r²SCAN predicts that a (110)-oriented Ag26F27Mg surface (Fm-3m) has a surface formation energy of 0.50 J/m^2. r²SCAN+rVV10 predicts that a (0001)-oriented La6O12W surface (R-3) has a surface formation energy of 0.87 J/m^2. r²SCAN predicts that a (10-12)-oriented CGe3Tb5 surface (P6_3/mcm) has a surface formation energy of 1.02 J/m^2. r²SCAN gives a (111)-oriented AlTaZn2 surface (P4/mmm) a surface formation energy of 1.89 J/m^2.